PET-OMat-S (machine-learned potential) gives W4VN5 (I4/m, tetragonal) (at 3 GPa) a cell volume per atom of 10.0 A^3/atom.

DFT-PBE predicts that W3HfO8 (P2/m, monoclinic) has a frequency of the lowest Γ-point optical mode (negative values denote imaginary frequencies) of 65.16 cm^-1.

DFT-PBE predicts that GaAlPSb (Pmm2, orthorhombic) has a formation energy from the elements of -0.28 eV per atom.

GW (G0W0@LDA) predicts that B1 CsCl has a theoretical band gap of 7.58 eV. Experiment gives CsCl (Pm-3m) a band gap of 8.3 eV.